Simulation summary

defect complex of an oxygen vacancy and an added hydrogen atom near the a-HfO2/a-SiO2 heterointerface, 0.8 Å into the amorphous SiO2 from interface 1; hybrid DFT (HSE06) (remark: one site in one model; not checked against measurements); binding energy (positive if bound) relative to interstitial H 4.0 Å into the amorphous SiO2 (Fermi level at mid-gap of amorphous HfO2) 0.44 eV